DFT results

Task: estimate the GFN1-xTB (tight binding) result for SnSi4 (space group I41/amd) (on the lattice of GeSi4).
Answer: G<sub>H</sub> 27.43 GPa, Young's modulus (Voigt–Reuss–Hill average) 75.86 GPa, elastic constant C<sub>11</sub> 157.8 GPa, elastic constant C<sub>12</sub> 72.21 GPa, elastic constant C<sub>13</sub> 92.44 GPa and elastic constant C<sub>33</sub> 139.3 GPa

Task: estimate the MACE-MPA-0 (machine-learned potential) result for Au<sub>8</sub>SnZn<sub>2</sub> (space group #12).
Answer: G<sub>H</sub> 12.65 GPa, Young's modulus (Voigt–Reuss–Hill average) 36.44 GPa, ν<sub>H</sub> 0.440, polycrystalline P-wave velocity 2.789 km/s, transverse wave speed c<sub>T</sub> in a polycrystalline solid 0.911 km/s and Debye temperature derived from elastic moduli 117.7 K

Task: estimate the PET-OMat-S (machine-learned potential) result for Ir8Ni3 (space group C2/m).
Answer: G<sub>H</sub> 147.0 GPa, Young's modulus (Voigt–Reuss–Hill average) 379.0 GPa, ν<sub>H</sub> 0.289, polycrystalline P-wave velocity 5.104 km/s, transverse wave speed c<sub>T</sub> in a polycrystalline solid 2.779 km/s and Debye temperature derived from elastic moduli 386.7 K

Task: estimate the MACE-MPA-0 (machine-learned potential) result for BaCa<sub>2</sub>Sn (space group #63) (remark: doubtful: it relaxed to a cell whose proportions differ from the given one's by over 8%).
Answer: G<sub>H</sub> 12.99 GPa, Young's modulus (Voigt–Reuss–Hill average) 32.90 GPa, ν<sub>H</sub> 0.267, polycrystalline P-wave velocity 3.420 km/s, transverse wave speed c<sub>T</sub> in a polycrystalline solid 1.929 km/s and Debye temperature derived from elastic moduli 186.8 K

Q: What does PET-OMat-S (machine-learned potential) give for Mg2SiSe4 (space group Fd-3m)?
A: The G<sub>H</sub> is 31.01 GPa, the Young's modulus (Voigt–Reuss–Hill average) is 79.13 GPa, the elastic constant C<sub>11</sub> is 93.09 GPa, the elastic constant C<sub>12</sub> is 41.78 GPa, the elastic constant C<sub>44</sub> is 35.19 GPa and the ν<sub>H</sub> is 0.276.

Task: estimate the PBEsol result for cotunnite-type magnesium hydride.
Answer: G<sub>H</sub> 33.30 GPa, Young's modulus (Voigt–Reuss–Hill average) 85.56 GPa, ν<sub>H</sub> 0.285, polycrystalline P-wave velocity 7.836 km/s and transverse wave speed c<sub>T</sub> in a polycrystalline solid 4.300 km/s

Task: estimate the MACE-MPA-0 (machine-learned potential) result for NaLaHf2O6 (space group P4/mmm).
Answer: G<sub>H</sub> 79.46 GPa, Young's modulus (Voigt–Reuss–Hill average) 206.8 GPa, elastic constant C<sub>11</sub> 318.4 GPa, elastic constant C<sub>12</sub> 79.98 GPa, elastic constant C<sub>13</sub> 108.8 GPa and elastic constant C<sub>33</sub> 331.5 GPa

Q: What does PET-OMat-S (machine-learned potential) give for PtS<sub>4</sub>Sn (space group #115)?
A: The G<sub>H</sub> is 27.87 GPa, the Young's modulus (Voigt–Reuss–Hill average) is 69.10 GPa, the elastic constant C<sub>11</sub> is 88.89 GPa, the elastic constant C<sub>12</sub> is 17.22 GPa, the elastic constant C<sub>13</sub> is 29.66 GPa and the elastic constant C<sub>33</sub> is 68.14 GPa.

Q: What does MACE-MPA-0 (machine-learned potential) give for Al<sub>3</sub>CoNb<sub>2</sub> (space group #166)?
A: The G<sub>H</sub> is 92.80 GPa, the Young's modulus (Voigt–Reuss–Hill average) is 232.4 GPa, the elastic constant C<sub>11</sub> is 279.6 GPa, the elastic constant C<sub>12</sub> is 87.58 GPa, the elastic constant C<sub>13</sub> is 99.61 GPa and the elastic constant C<sub>33</sub> is 275.6 GPa.

Task: estimate the MACE-MPA-0 (machine-learned potential) result for AlSbSc<sub>2</sub> (space group #63).
Answer: G<sub>H</sub> 32.59 GPa, Young's modulus (Voigt–Reuss–Hill average) 82.73 GPa, ν<sub>H</sub> 0.270, polycrystalline P-wave velocity 4.977 km/s, transverse wave speed c<sub>T</sub> in a polycrystalline solid 2.796 km/s and Debye temperature derived from elastic moduli 322.2 K

Task: estimate the GFN1-xTB (tight binding) result for Pb4CdSeTe4 (space group I4/mmm).
Answer: G<sub>H</sub> 30.69 GPa, Young's modulus (Voigt–Reuss–Hill average) 81.86 GPa, elastic constant C<sub>11</sub> 118.3 GPa, elastic constant C<sub>12</sub> 100.4 GPa, elastic constant C<sub>13</sub> 35.78 GPa and elastic constant C<sub>33</sub> 158.5 GPa

Task: estimate the PET-OMat-S (machine-learned potential) result for HgTe<sub>3</sub>Zn<sub>2</sub> (space group #9).
Answer: G<sub>H</sub> 18.51 GPa, Young's modulus (Voigt–Reuss–Hill average) 47.92 GPa, ν<sub>H</sub> 0.294, polycrystalline P-wave velocity 3.194 km/s, transverse wave speed c<sub>T</sub> in a polycrystalline solid 1.725 km/s and Debye temperature derived from elastic moduli 181.0 K

Task: estimate the MACE-MPA-0 (machine-learned potential) result for CoNi<sub>2</sub> (space group #164).
Answer: G<sub>H</sub> 102.5 GPa, Young's modulus (Voigt–Reuss–Hill average) 264.4 GPa, elastic constant C<sub>11</sub> 371.1 GPa, elastic constant C<sub>12</sub> 143.5 GPa, elastic constant C<sub>13</sub> 117.6 GPa and elastic constant C<sub>33</sub> 386.7 GPa

Q: What does LDA give for O<sub>3</sub>Pb<sub>2</sub>Zn (space group #164) (remark: doubtful: the cell is unstable against strain in DFT)?
A: The G<sub>H</sub> is 21.43 GPa, the Young's modulus (Voigt–Reuss–Hill average) is 60.90 GPa, the elastic constant C<sub>11</sub> is 139.5 GPa, the elastic constant C<sub>12</sub> is 129.7 GPa, the elastic constant C<sub>13</sub> is 103.6 GPa and the elastic constant C<sub>33</sub> is 213.0 GPa.

Q: What does PET-OMat-S (machine-learned potential) give for CeMgP<sub>2</sub>Pt<sub>2</sub> (space group #164)?
A: The G<sub>H</sub> is 26.58 GPa, the Young's modulus (Voigt–Reuss–Hill average) is 73.48 GPa, the elastic constant C<sub>11</sub> is 211.1 GPa, the elastic constant C<sub>12</sub> is 125.1 GPa, the elastic constant C<sub>13</sub> is 68.42 GPa and the elastic constant C<sub>33</sub> is 99.25 GPa.

Q: What does SevenNet-l3i5 (machine-learned potential) give for Ag<sub>6</sub>Au<sub>2</sub>Mn (space group #2)?
A: The G<sub>H</sub> is 19.97 GPa, the Young's modulus (Voigt–Reuss–Hill average) is 56.25 GPa, the ν<sub>H</sub> is 0.408, the polycrystalline P-wave velocity is 3.366 km/s, the transverse wave speed c<sub>T</sub> in a polycrystalline solid is 1.325 km/s and the Debye temperature derived from elastic moduli is 171.3 K.